1. low-density a-InGaZnO4 (ρ = 5.24 g/cm³), Ga atom (bonded to 4 O; 3.98 Å from the defect) at an O vacancy holding one H (charge -1; as H on metal; the missing O was bonded to 2 In and 2 Zn; nearest metals In at 1.7 Å, Zn at 1.8 Å, In at 2.1 Å, Zn at 2.3 Å and Ga at 3.4 Å): HSE06 on r2SCAN geometries (remark: such values missed their lab check; a learned potential made the glass; it may ionize in a larger cell; metals trap two of the electrons, and in HSE06 such forms are almost never as stable as charge +1) C_Q(⁷¹Ga) 5.8 MHz